DFT results

[r2SCAN ΔSCF on r2SCAN+rVV10 geometries] amorphous SiO2 bearing 4.1 OH groups per square nanometer, C atom (in a molecule with no bond to the surface; bonded to 2 H, N and C; one of 3 alike) of intact adsorbed NEt3, 0.69 nm⁻² coverage (remark: not checked against measurements; one small patch, and a learned potential made the glass; the surface is metastable, as it has a lower form; at best metastable, as a reacted form is lower): core-level C 1s binding-energy shift (relative to C bonded to 2 H, N and C in gaseous NEt3) = 0.23 eV, initial-state part of the C 1s shift (relative to C bonded to 2 H, N and C in gaseous NEt3) = 0.80 eV, final-state (screening) part of the C 1s shift (relative to C bonded to 2 H, N and C in gaseous NEt3) = -0.57 eV